Computed values

Compound & Symmetry & Case & Method & Remark & Result \\
\hline
InGaZnO$_{4}$ in the amorphous state & - & 12 non-hydroxyl O atoms (those within 4 Å of the defect) at interstitial H (charge -1; as a hydroxyl; nearest metals Ga at 2.5 Å, In at 2.6 Å, Zn at 2.8 Å, Zn at 2.9 Å and In at 3.1 Å) & DFT (r2SCAN) & not checked against measurements; a learned potential made the glass; it may ionize in a larger cell; metals trap two of the electrons, and in HSE06 such forms are almost never as stable as charge +1; without the cell's charged background, about 0.2 eV higher per unit of positive charge & mean O 1s ΔBE (initial state, same atoms, defective minus defect-free) -0.03 eV \\
amorphous In-Zn-O with In:Zn = 1:3 & - & O atom (neighbours Zn at 1.98 Å (which has 3 O), Zn at 1.98 Å (4 O), Zn at 2.00 Å (4 O), In at 2.13 Å (6 O); 3.24 Å from the defect) at interstitial H (charge -1; as H on metal; nearest metals Zn at 1.6 Å, Zn at 1.7 Å, Zn at 2.6 Å, Zn at 2.6 Å and Zn at 2.8 Å) & DFT (r2SCAN) & not checked against measurements; a learned potential made the glass; usually not the lowest form at this charge; includes a lasting rearrangement of the glass; without the cell's charged background, about 0.2 eV higher per unit of positive charge; with the core hole its sign may differ & initial-state ΔBE(O 1s) vs. the O mean in the defect-free film 0.51 eV; initial-state contribution to the O 1s binding energy shift, referenced to the same atom with no defect present 0.36 eV \\
NiTaB & Cmcm & r2SCAN-optimized geometry with lattice parameters c < a < b & HSE06 + Boltzmann transport with a constant relaxation time & the same calculation in r2SCAN missed its lab check on Hall coefficients for a constant mean free path; a component's sign depends on the scattering that is assumed; so anisotropic that a polycrystal's value can lie far from the mean & ordinary Hall coefficient R$_{0}$ at 295 K in a weak field parallel to a (negative for electron-like carriers) 3.42 ×10⁻¹⁰ m³/C; weak-field ordinary Hall coefficient at 295 K with the magnetic field along the b axis -0.974 ×10⁻¹⁰ m³/C; low-field ordinary R$_{H}$ (295 K, H ∥ c) 4.34 ×10⁻¹⁰ m³/C; ordinary Hall effect (OHE) coefficient averaged over orientations at 295 K (weak field, negative for electrons) 2.26 ×10⁻¹⁰ m³/C \\
SiH2(NHtBu)2 adsorbed on α-cristobalite SiO2(101) with 4.9 Si-CH3 per nm² & - & coverage 0.61 × 10¹⁴ cm⁻², molecular state & rev-vdW-DF2//r2SCAN+rVV10 & not checked against measurements & energy of adsorption, negative when adsorption is favorable -0.47 eV \\